crystal	space group	case	theory	result
Sc₆PtAuIn₄	I4/mmm, no. 139	-	HSE06	volume 21 Å³ per atom
BaSiP2O8	C2/m	-3% uniaxial strain along [010]	PBEsol	volume 12 Å³ per atom
BaFeRhP₂	I-4m2, no. 119	+0.5% uniaxial strain parallel to [001]	PBEsol+DMFT	largest lasting moment of a d shell in the paramagnet 0.202 μB; largest instantaneous moment of a d shell 1.751 μB; mass enhancement of the quasiparticles 1.214
CaNiSn	P4/nmm, no. 129	-	PET-OMat-S (machine-learned potential)	energy of formation -0.5 eV per atom